Calculated properties

[DFT (r2SCAN)] trigonal In2Zn2Sr3Ge4 (P-3m1): reflectance (450 nm) = 54 %, reflectance (550 nm) = 50 %, reflectance (633 nm) = 53 %, reflectance (650 nm) = 53 %
[DFT (r2SCAN)] orthorhombic InAu3La2 (Fmmm): reflectance (450 nm) = 41 %, reflectance (550 nm) = 56 %, reflectance (633 nm) = 58 %, reflectance (650 nm) = 59 %
[DFT (r2SCAN)] tetragonal Al2InPd3 (P4/mmm): reflectance (450 nm) = 38 %, reflectance (550 nm) = 38 %, reflectance (633 nm) = 67 %, reflectance (650 nm) = 73 %
[DFT (r2SCAN)] monoclinic Ga5Ag7 (C2/m): reflectance (450 nm) = 75 %, reflectance (550 nm) = 74 %, reflectance (633 nm) = 75 %, reflectance (650 nm) = 76 %